First-principles data

At the PW91 level, an atomically thin sheet of ordered Sn0.5Ge0.5Se (+1.2% biaxial strain in its plane) (remark: doubtful: the k-points may have missed a band edge, or a crossing of bands) shows an ionisation energy of 4.98 eV.
According to BLYP, an atomically thin sheet of VS2 (on the lattice of NbS2) has an ionisation energy of 5.65 eV.
At the PBEsol level, an atomically thin sheet of WSSe (-1.5% biaxial strain in its plane) (remark: doubtful) shows an ionisation energy of 5.77 eV.
According to PBE, a sheet of AuAlSe2 (+3% biaxial strain in its plane) (remark: doubtful) has an ionisation energy of 5.41 eV.
At the LDA level, an atomically thin sheet of InSe shows an ionisation energy of 5.61 eV.
According to PBE, an atomically thin sheet of BiSBr has an ionisation energy of 6.78 eV.
According to HSEsol, an atomically thin sheet of ordered InTe0.25S0.75 (+2% biaxial strain in its plane) (remark: doubtful) has an ionisation energy of 6.12 eV.
At the PBEsol level, an atomically thin sheet of HfSSe (+3.2% uniaxial strain along a shortest lattice vector) (remark: doubtful) shows an ionisation energy of 5.67 eV.
According to WC, an atomically thin sheet of PbO (+1.5% biaxial strain in its plane) has an ionisation energy of 4.63 eV.
At the HSE06@PBE level, an atomically thin sheet of ordered W0.5Mo0.5Se1.5Te0.5 (remark: doubtful) shows an ionisation energy of 5.40 eV.
At the rSCAN level, an atomically thin sheet of PtTe2 shows an ionisation energy of 4.98 eV.
At the LDA level, an atomically thin sheet of ordered WS1.5Se0.5 (+1% uniaxial strain in its plane, at right angles to a shortest lattice vector) (remark: doubtful) shows an ionisation energy of 5.60 eV.
According to PW91, an atomically thin sheet of GeBiSbS4 (+0.8% biaxial strain in its plane) (remark: doubtful) has an ionisation energy of 5.93 eV.
According to RPBE, an atomically thin sheet of GeBiSbTe4 (+2.4% biaxial strain in its plane) (remark: doubtful) has an ionisation energy of 5.39 eV.
At the PBEsol level, a sheet of SnZrF6 shows an ionisation energy of 6.99 eV.
At the r2SCAN level, an atomically thin sheet of ordered MoS0.5Se1.5 (+1.5% biaxial strain in its plane) (remark: doubtful) shows an ionisation energy of 5.83 eV.
According to PBE, an atomically thin sheet of ordered Ge0.5Sn0.5Se2 has an ionisation energy of 5.53 eV.
At the r2SCAN level, an atomically thin sheet of CdBr2 shows an ionisation energy of 7.64 eV.
At the LAK level, an atomically thin sheet of NbOBrI shows an ionisation energy of 5.84 eV.
According to PBEsol, an atomically thin sheet of MoO3 (-1.2% biaxial strain in its plane) has an ionisation energy of 8.40 eV.
According to HSE06@PBE, an atomically thin sheet of SnS has an ionisation energy of 4.96 eV.
At the HSE06@PBE level, an atomically thin sheet of HgBr2 shows an ionisation energy of 7.81 eV.
According to PBE, an atomically thin sheet of Sc2Te3 has an ionisation energy of 5.32 eV.
At the HSE06@PBE level, an atomically thin sheet of ordered Sb2Se1.5Te1.5 (-1.5% biaxial strain in its plane) shows an ionisation energy of 5.04 eV.
According to PBEsol, an atomically thin sheet of ordered W0.5Mo0.5S2 (-1.5% biaxial strain in its plane) has an ionisation energy of 5.76 eV.
At the PBE0 level, an atomically thin sheet of GeBiInTe4 (remark: doubtful) shows an ionisation energy of 5.57 eV.
At the r2SCAN level, an atomically thin sheet of As shows an ionisation energy of 5.71 eV.
At the WC level, an atomically thin sheet of BiSbSe3 (+1.2% biaxial strain in its plane) shows an ionisation energy of 5.61 eV.
At the r2SCAN+D3(BJ) level, an atomically thin sheet of Ga6TeSe2S3 (+0.8% uniaxial strain along a shortest lattice vector) (remark: doubtful) shows an ionisation energy of 6.27 eV.
According to HSE03, an atomically thin sheet of CaH4MgO4 has an ionisation energy of 5.78 eV.
At the HSE06 level, an atomically thin sheet of ordered Sc2Se1.5Te1.5 shows an ionisation energy of 5.86 eV.
At the PBEsol level, an atomically thin sheet of CdSe shows an ionisation energy of 5.04 eV.